{"formula": "CuZnSb2", "sg": "Amm2", "xc": "r²SCAN", "quadrupole coupling size (Zn) [MHz]": 14.5, "highest NQR line (Zn) [MHz]": 4.25}
{"formula": "SrNb2Ir2", "sg": "I4/mmm", "xc": "r²SCAN", "quadrupole coupling size (Nb) [MHz]": 88.2, "highest NQR line (Nb) [MHz]": 14.7}
{"formula": "Ta4CoP", "sg": "I422", "xc": "r²SCAN", "quadrupole coupling size (Co) [MHz]": 74.0, "highest NQR line (Co) [MHz]": 15.9, "field gradient Vzz (P) [×10²¹ V/m²]": 2.49, "field gradient's asymmetry (P)": 0.00}
{"formula": "MgHfZr2N4", "sg": "P2/m", "xc": "r²SCAN", "quadrupole coupling size (Hf) [MHz]": 176, "highest NQR line (Hf) [MHz]": 36.6}
{"formula": "TiPtAl", "sg": "P-62m", "xc": "r²SCAN", "quadrupole coupling size (Al) [MHz]": 4.91, "highest NQR line (Al) [MHz]": 1.47}
{"formula": "MgCo2IrC", "sg": "P4/mmm", "xc": "r²SCAN", "quadrupole coupling size (Co) [MHz]": 30.2, "highest NQR line (Co) [MHz]": 6.08, "field gradient Vzz (C) [×10²¹ V/m²]": -0.85, "field gradient's asymmetry (C)": 0.00}
{"formula": "Ba2TaVO6", "sg": "I4/mmm", "xc": "r2SCAN+U", "quadrupole coupling size (Ta) [MHz]": 569, "highest NQR line (Ta) [MHz]": 122, "field gradient Vzz (V) [×10²¹ V/m²]": -7.60, "field gradient's asymmetry (V)": 0.00, "quadrupole coupling size (V) [MHz]": 9.55, "highest NQR line (V) [MHz]": 2.05}
{"formula": "Pd6ZnIn", "sg": "P4/mmm", "xc": "r²SCAN", "quadrupole coupling size (In) [MHz]": 20.9, "highest NQR line (In) [MHz]": 3.48}